Q: What does r2SCAN give for Ge-site As (AsGe) (site 3 of 7) in trigonal Ge$_7$Si$_9$ (P3m1, trigonal) (doped with 4.76% arsenic)?
A: The a is 3.906 Å, the c is 25.72 Å, the mean dopant-site bond length (CN = 4) is 2.455 Å and the volume change per atom is 0.186 %.

Task: estimate the r2SCAN result for Te-site P (PTe) in cubic CaTe$_2$ (Pa$\bar{3}$, cubic) (1 out of 16).
Answer: a 7.540 Å, mean distance between the dopant and the closest atom 2.442 Å and volume change per atom -1.644 %

Task: estimate the PBE result for Nb-site Ti (TiNb) in trigonal HfTaNbC$_3$ (P3m1, trigonal) (1 out of 4).
Answer: a 3.200 Å, c 7.835 Å, mean dopant-site bond length (CN = 6) 2.234 Å and volume change per atom -0.650 %

Task: estimate the PBE result for LiAg (P63/mmc).
Answer: a 2.935 Å, c 8.898 Å, crystal density 5.744 g cm⁻³, mean nearest-neighbour distance 2.796 Å and shortest interatomic distance 2.796 Å
Experiment gives LiAg (CsCl type, Pm-3m) a density of 5.99 g/cm³.